crystal; space group; system; functional; mean distance from C to 3 Mo neighbours (for the defect's C) [Å]
2H-molybdenum disulfide; P6_3/mmc; complex formed by a substitutional carbon impurity at the sulfur site and a substitutional chlorine impurity at the sulfur site (C_{S}–Cl_{S}), 2H phase, experimental lattice constants, charge state 0, C_3v symmetry; DFT (PBEsol); 2.012